DFT results

Calculations on tetragonal Nb5Te4(110) surface [I4/m] (14.5 Å film) with SOGGA yield a density of states within about 0.2 eV of the Fermi level of 0.579 states/eV per atom. With r2SCAN, we obtain for a (101) thin film of Sc2Sb (about 7 Å thick, with Y for the outermost Sc) a density of states within about 0.2 eV of the Fermi level of 1.452 states/eV per atom. Calculations on ThCr2Si2-type Ru2BaAs2(101) surface (7.8 Å film) with r2SCAN yield a density of states within about 0.2 eV of the Fermi level of 0.808 states/eV per atom. With HSE06, we obtain for rhombohedral NbTa6(10-10) surface [R-3] (10.6 Å film) a density of states within about 0.2 eV of the Fermi level of 0.923 states/eV per atom. With mBEEF, we obtain for the (001) surface of Mg2Y [I41/amd] (20.6 Å film) a density of states within about 0.2 eV of the Fermi level of 0.925 states/eV per atom. With HSE06, we obtain for tetragonal Ag3Zr2(110) surface [I4/mmm] (7.1 Å film) a density of states within about 0.2 eV of the Fermi level of 0.656 states/eV per atom. Calculations on hexagonal GaNi2La(10-10) surface [P6_3/mmc] (7.2 Å film) with PBEsol (remark: doubtful) yield a density of states within about 0.2 eV of the Fermi level of 0.628 states/eV per atom. Calculations on orthorhombic Ni2La3Si3(110) surface [Cmcm] (7.6 Å film) with r²SCAN+rVV10 yield a density of states within about 0.2 eV of the Fermi level of 0.732 states/eV per atom. With r2SCAN, we obtain for trigonal Al3Ru6NbTi2(10-10) surface [P-3m1] (11.1 Å film) a density of states within about 0.2 eV of the Fermi level of 0.415 states/eV per atom. Calculations on an isolated sheet of monoclinic SnNbSe4 [C2/m] (2 layers) with optB88-vdW yield a density of states within about 0.2 eV of the Fermi level of 0.447 states/eV per atom. With r2SCAN, we obtain for tetragonal NiPdCaP2(100) surface [I-4m2] (6.0 Å film) a density of states within about 0.2 eV of the Fermi level of 0.410 states/eV per atom. With HSE06, we obtain for tetragonal WNb [P4/nmm] a density of states within about 0.2 eV of the Fermi level of 0.546 states/eV per atom.